- ordered Al0.25In0.5Ga0.25Te (No. 23): DFT-PBE highest zone-centre vibration of the computed cell 212.6 cm⁻¹
- SnIn3 (No. 139): revPBE highest zone-centre vibration of the computed cell 95.48 cm⁻¹
- MgCsBr3 (No. 194): DFT-PBE highest zone-centre vibration of the computed cell 336.8 cm⁻¹
- ordered InAs0.75P0.25 (No. 215): GFN1-xTB (tight binding) highest zone-centre vibration of the computed cell 319.7 cm⁻¹, energy of mixing from InAs and InP in the F-43m structure -18.67 meV/atom
- Th2Co3Au (P-6m2): PET-OMat-S (machine-learned potential) highest zone-centre vibration of the computed cell 263.3 cm⁻¹
- Sc3GaSeTe5 (No. 6): SevenNet-0 (machine-learned potential) highest zone-centre vibration of the computed cell 214.2 cm⁻¹
- rock-salt LiI: DFT-PBEsol highest zone-centre vibration of the computed cell 171.1 cm⁻¹
- Li2ClF (No. 123): DFT-PBEsol highest zone-centre vibration of the computed cell 501.0 cm⁻¹
- luzonite Al0.25Ga0.75As: MACE-MPA-0 (machine-learned potential) highest zone-centre vibration of the computed cell 327.0 cm⁻¹, energy of mixing from GaAs and AlAs in the F-43m structure -1.261 meV/atom
- AuLi2F5 (No. 63): PET-MAD-S 1.6 (machine-learned potential) highest zone-centre vibration of the computed cell 647.0 cm⁻¹
- ordered BeSe0.25S0.75 (No. 215): BLYP highest zone-centre vibration of the computed cell 631.7 cm⁻¹, energy of mixing from BeSe and BeS in the F-43m structure 13.78 meV/atom
- ordered AlAs0.5P0.5 (No. 115): DFT-PBEsol highest zone-centre vibration of the computed cell 413.6 cm⁻¹, energy of mixing from AlP and AlAs in the F-43m structure 7.040 meV/atom
- Cd4Te3S (P-43m): DFT-PBE highest zone-centre vibration of the computed cell 221.0 cm⁻¹, energy of mixing from CdTe and CdS in the F-43m structure 26.12 meV/atom
- SiC7 (No. 215): DFT-PBEsol highest zone-centre vibration of the computed cell 1223 cm⁻¹, energy of mixing from Si and C in the Fd-3m structure 434.0 meV/atom
- Sc3B5N8 (No. 8): PET-OMat-S (machine-learned potential) highest zone-centre vibration of the computed cell 1274 cm⁻¹
- rock-salt MgSe (Fm-3m): PET-OMat-S (machine-learned potential) highest zone-centre vibration of the computed cell 210.0 cm⁻¹
- Sn2ZrGeSi2N8 (No. 6): MACE-MPA-0+D3(BJ) (machine-learned potential) highest zone-centre vibration of the computed cell 834.2 cm⁻¹
- Ga2ZnLi2Na4 (No. 8): PET-OMat-S (machine-learned potential) highest zone-centre vibration of the computed cell 289.2 cm⁻¹
- Al3In3P3SbAs2 (No. 6): GFN1-xTB (tight binding) highest zone-centre vibration of the computed cell 411.9 cm⁻¹
- VCl3, sheet: DFT-PBEsol highest zone-centre vibration of the computed cell 361.6 cm⁻¹, largest spin moment on one atom 1.823 μB
- AlSe (No. 12): rVV10 highest zone-centre vibration of the computed cell 443.6 cm⁻¹
- LiAgNb2N3F3 (C2): SevenNet-0 (machine-learned potential) highest zone-centre vibration of the computed cell 963.6 cm⁻¹
- 3C-SiC (No. 216): DFT-PBE (remark: doubtful) highest zone-centre vibration of the computed cell 806.2 cm⁻¹
- VGaSr2O6 (No. 225): DFT-PBEsol highest zone-centre vibration of the computed cell 805.6 cm⁻¹
- B2PN, 2D sheet: PBE+D4 highest zone-centre vibration of the computed cell 1243 cm⁻¹
- ordered Na0.25Li0.75Cl (No. 221): DFT-PBE highest zone-centre vibration of the computed cell 269.2 cm⁻¹, energy of mixing from NaCl and LiCl in the Fm-3m structure 33.24 meV/atom
- ordered Hf0.5Zr0.5SiO4 (No. 119): DFT (LDA) highest zone-centre vibration of the computed cell 1029 cm⁻¹, energy of mixing from ZrSiO4 and HfSiO4 in the I41/amd structure 0.225 meV/atom
- GeO2 (No. 96): DFT (r2SCAN) highest zone-centre vibration of the computed cell 948.0 cm⁻¹
- ordered Sb2Se1.5Te0.5S (No. 6): DFT (LDA) highest zone-centre vibration of the computed cell 238.6 cm⁻¹, energy of mixing from Sb4Se3Te3 and Sb4Se3S3 in the P2/m structure -6.354 meV/atom
- Al3BN4 (No. 215): rev-vdW-DF2 highest zone-centre vibration of the computed cell 756.9 cm⁻¹, energy of mixing from BN and AlN in the F-43m structure 219.7 meV/atom
- Sn3In (No. 225): DFT-PBEsol highest zone-centre vibration of the computed cell 90.07 cm⁻¹
- ordered ScAl0.5Ga0.5O3 (No. 146): DFT (LDA) highest zone-centre vibration of the computed cell 682.3 cm⁻¹